Computed values

When tetragonal P42/nmc HfO2 co-doped with V on 12.5% of cation sites and N on 6.25% of anion sites (no applied stress, one SQS realization with cell contents Hf28V4O60N4) is calculated with HSE06 on r2SCAN+rVV10 geometries (remark: not checked against measurements; the tetragonal cell is distorted, and is tetragonal only on average), the calculated band gap (counting any defect levels) is 3.65 eV.
When an isolated pair of neutral F and Xe atoms (lowest electronic state found, classical scattering by the repulsive part of the potential, by centre-of-mass energy) is calculated with scalar-relativistic LDA (remark: not checked against measurements), the transport cross-section σtr at E = 100 eV is 3.27 Å², the transport cross-section σtr at E = 300 eV is 2.01 Å², the transport cross-section σtr at E = 1000 eV is 0.986 Å² and the transport cross-section σtr at E = 3000 eV is 0.458 Å².
We ran HSE06 ΔSCF on r2SCAN+rVV10 geometries on a C atom (in C3H7O; bonded to 3 H and C; one of 2 alike) of reacted acetone (turned into C3H7O (with H from the slab, on Si)) on Si(100)-(2×1), with one OH and one H on each dimer, and every OH on the same side of the row (coverage 0.85 per nm²) (remark: other products may be lower) and found that its C 1s BE (vs. E_vac of the adsorbate-free surface, one-point calibration to experiment) is 289.09 eV.
When the reaction Mo(C6H6)2 → C12H11Mo* + H* (by C-H scission) at a full inhibitor layer of butanethiol (bound by BuSH → C4H9S* + ½ H2; 5.9 per nm²) on bare Mo(110) (1.54 nm² cell, gas at 10 Pa) is calculated with transition-state theory on rev-vdW-DF2//r2SCAN+rVV10 (remark: not checked against measurements; a structure isn't fully relaxed; from a constrained structure, not a true saddle; the inhibitors move aside, over an unknown barrier; with estimated vibrations), the base-10 logarithm of the reactive sticking coefficient, 250 °C is -67.3.
When NH2NH* → NHNH* + H* on W(110) is calculated with rev-vdW-DF2 (remark: this method missed its lab check), the ETS − EIS, with the adsorbed reactant as initial state is 1.02 eV.
We ran r2SCAN+rVV10 on tetragonal (P42/nmc) HfO2 with Zr on 25% of the cation sites, with the dopants filling adjacent cation planes in turn, normal to the polar phase's c axis (stress-free, Hf24Zr8O64 cell) (remark: this method missed its lab check; functionals disagree widely) and found that its εr^S (static, mean) is 69.3, its smallest principal static relative permittivity, strain-clamped is 17.3, its intermediate principal component of the static permittivity tensor (clamped) is 92.9 and its highest principal static k value at fixed strain is 97.7.
We ran HSE06 on polar orthorhombic (Pca21) Hf0.5Zr0.5O2 with Tm on 18.8% of the cation sites and compensating vacancies on 4.69% of the O sites (stress-free, one quasi-random Hf13Zr13Tm6O61 cell) (remark: not checked against measurements; the polar phase is strongly distorted) and found that its a-axis lattice constant is 5.252 Å, its cell length b is 5.096 Å and its lattice constant c is 5.138 Å.
We ran harmonic transition-state theory on rev-vdW-DF2 on the fragmentation of the cyclic adsorbate C(CH2CH3)(SiI2)CHCHCHCH into ethyl-Cp and SiI2 adspecies on the silicon-terminated (111) facet of NiSi2 (remark: this method missed its lab check on barriers; a reactant or product has no intact minimum) and found that its log10(kf/s⁻¹) at 200 °C is 5.5, its log10(kf/s⁻¹) at 300 °C is 7.1 and its log10(kf/s⁻¹) at 400 °C is 8.2.
We ran scalar-relativistic ωB97M-V on an isolated neutral N–Os atom pair (lowest-energy electronic solution found, vs. two non-interacting atoms) (remark: not checked against measurements) and found that its interaction energy at a separation of 0.2 Å is 8347.3 eV, its interaction energy at a separation of 0.25 Å is 5118.8 eV, its interaction energy at a separation of 0.3 Å is 3333.9 eV, its interaction energy at a separation of 0.35 Å is 2233.5 eV, its interaction energy at a separation of 0.4 Å is 1539.8 eV and its interaction energy at a separation of 0.45 Å is 1093.6 eV.
We ran PBE0-D3(BJ)//ωB97X-D3(BJ) on the gas-phase dissociative electron attachment e⁻ + Mo(acac) → Mo + acac⁻ (acac: acetylacetonato) (remark: not checked against measurements; a ground state's spin is unsure) and found that its Eth (thermochemical, 0 K) is 0.33 eV.
We ran transition-state theory with Eckart tunneling on r2SCAN-D4//ωB97X-D3(BJ) on the gas-phase reaction of RhCl(CO) with H2 giving the oxidative-addition product RhH2Cl(CO) (remark: the same calculation in ωB97M-V missed its lab check on rates; spin-contaminated; needs a change of spin, so may be far slower; may be far slower at low pressure) and found that its decadic logarithm of the infinite-pressure rate coefficient in cm³ s⁻¹ molecule⁻¹ for the singlet route at 100 °C is -12.3, its decadic logarithm of the infinite-pressure rate coefficient in cm³ s⁻¹ molecule⁻¹ for the singlet route at 200 °C is -11.5, its decadic logarithm of the infinite-pressure rate coefficient in cm³ s⁻¹ molecule⁻¹ for the singlet route at 300 °C is -10.9 and its decadic logarithm of the infinite-pressure rate coefficient in cm³ s⁻¹ molecule⁻¹ for the singlet route at 400 °C is -10.6.
We ran ωB97M-V//ωB97X-D3(BJ) on the gas-phase ion-pair formation e⁻ + C6HF5 → C6HF4⁺ (SMILES Fc1[c]cc(F)c(F)c1F) + F⁻ + e⁻ (parent molecule: pentafluorobenzene) (remark: not checked against measurements) and found that its Eth (thermochemical, 0 K) is 11.49 eV.